Simulation summary

chalcopyrite MgSnP₂
functional: py-sc-fermi, on r2SCAN's energies with HSE06's band edges
remark: perhaps far too low
log10 of the free holes per cm³ at 700 K: 10.2

indium germanate [Fd3̄m]
functional: py-sc-fermi, on r2SCAN's energies with HSE06's band edges
remark: perhaps far too low
log10 of the free holes per cm³ at 700 K: 4.6